[LAK] Ca-Zn-Al compound CaZn2Al2 (I4/mmm), r2SCAN structure: ballistic conductance per area (across the (001) plane) = 0.573 ×10¹⁵ S/m², ballistic conductance per area (across the (100) plane) = 0.634 ×10¹⁵ S/m², ballistic conductance per area (across the (110) plane) = 0.636 ×10¹⁵ S/m², ballistic conductance per area (across the (101) plane) = 0.659 ×10¹⁵ S/m², ballistic conductance per area (across the (111) plane) = 0.644 ×10¹⁵ S/m²
[B2GP-PLYP-D3(BJ)//ωB97X-D3(BJ)] gas-phase dissociation SiBr(OMe) → Si(OMe) + Br (remark: not checked against measurements): bond dissociation energy at 0 K = 3.91 eV
[PBEsol on HSE06+D3(BJ) geometries] amorphous HfO2 film on a monolayer of WS2, model's 25 O atoms bonded to four Hf in the amorphous HfO2 in a stack (remark: atoms' shifts narrowly missed their lab check; one small model of the interface): mean initial-state O 1s binding-energy shift (relative to the mean line inside the amorphous HfO2) = 0.13 eV, lowest initial-state O 1s binding-energy shift (relative to the mean line inside the amorphous HfO2) = -0.23 eV, highest initial-state O 1s binding-energy shift (relative to the mean line inside the amorphous HfO2) = 0.57 eV
[scalar-relativistic LDA] isolated neutral Sc–Fe diatomic system, lowest electronic state found, relative to the separate atoms (remark: not checked against measurements): interaction energy (1.8 Å apart) = -4.743 eV
[r²SCAN+rVV10//rev-vdW-DF2] loss of one Cl atom from adsorbed Al(CH3)2ClF to the Al/Rh-terminated RhAl(110) surface, leaving Al(CH3)2F* and Cl* (remark: this method puts whole depositions too far uphill): reaction energy (each species adsorbed separately) = -0.46 eV
[r²SCAN+rVV10 on r²SCAN geometries] additional cesium atom in the amorphous Al2O3 matrix, charge +1, mean over cells (remark: not checked against measurements; a learned potential made the glass; a lower path may be missing): barrier to migrate 10 Å from its lowest site = 6.08 eV
[rev-vdW-DF2] elementary step SiH2Cl2* → SiHCl2* + H* on the Si-terminated (111) surface of CoSi2 at a preadsorbed Si coverage of 16.1 nm⁻², 1.12 nm² cell (remark: not checked against measurements): reaction energy (each species adsorbed separately) = -0.82 eV
[r²SCAN ΔSCF on r²SCAN+rVV10 geometries] clean TiN(100), C atom (in C3H9Si; bonded to 3 H and Si; one of 3 alike) of the adsorbed product of the step SiMe3Cl → SiMe3* + Cl*, coverage 0.86 per nm² (remark: not checked against measurements; the product may have lower forms): core-level C 1s binding-energy shift (relative to C bonded to 3 H and Si in gaseous SiMe3Cl, after adding the adsorbate-free surface's work function) = -2.21 eV, initial-state part of the C 1s shift (relative to C bonded to 3 H and Si in gaseous SiMe3Cl, after adding the adsorbate-free surface's work function) = -0.20 eV, final-state (screening) part of the C 1s shift (relative to C bonded to 3 H and Si in gaseous SiMe3Cl, after adding the adsorbate-free surface's work function) = -2.01 eV
[PW6B95-D3(BJ)//ωB97X-D3(BJ)] pre-reactive complex of MoO2Cl2 and CH3OH in their gas-phase addition to form MoO(CH3O)(OH)Cl2, singlet (remark: not checked against measurements): enthalpy at 298 K relative to the separated reactants = -42.5 kJ/mol
[rev-vdW-DF2] decomposition of adsorbed Al(CH2CHCH2)(C2H5) to adsorbed Al(CH2CHCH2) and adsorbed C2H5 on Al/Ni-terminated NiAl(110): Al-C distance in the transition state (breaking bond) = 2.64 Å, magnitude of the transition state's imaginary frequency (rigid slab) = 154 cm-1, net Bader charge on the adsorbate in the transition state = 0.13 e, zero-point correction to the forward barrier = -0.03 eV
[scalar-relativistic CCSD(T)] isolated neutral Be–K diatomic system, lowest electronic state found, relative to the separate atoms (remark: not checked against measurements): interaction energy (0.7 Å apart) = 103.4 eV, interaction energy (0.8 Å apart) = 69.64 eV, interaction energy (0.9 Å apart) = 46.51 eV, interaction energy (1 Å apart) = 31.21 eV, interaction energy (1.1 Å apart) = 21.35 eV, interaction energy (1.2 Å apart) = 15.06 eV
[ωB97M-V//ωB97X-D3(BJ)] gas-phase ion-pair formation e⁻ + TiCl4(OMe2) → TiCl3(OMe2)⁺ + Cl⁻ + e⁻ (remark: not checked against measurements): thermochemical threshold energy at 0 K = 6.70 eV